First-principles data

Compound; Space group; Theory; Result
Rb2K2SeS; Pmn21; MACE-MPA-0 (machine-learned potential); "G_Hill 9.13 GPa; isotropic Young's modulus in the Voigt–Reuss–Hill (VRH) scheme 23.37 GPa; highest Γ-point phonon frequency of the simulation cell 180.0 cm-1; mixing energy relative to RbKS and RbKSe in the Pnma structure 3.927 meV per atom; νH 0.280; longitudinal wave velocity of the polycrystalline aggregate 3.236 km s⁻¹"
Al3 Ru1; Pm3̄n, No. 223; PET-OMAD-S (machine-learned potential); "G_Hill 63.24 GPa; isotropic Young's modulus in the Voigt–Reuss–Hill (VRH) scheme 165.5 GPa; single-crystal elastic constant C11 313.1 GPa; single-crystal elastic constant C12 59.73 GPa; single-crystal elastic constant C44 38.12 GPa; νH 0.309"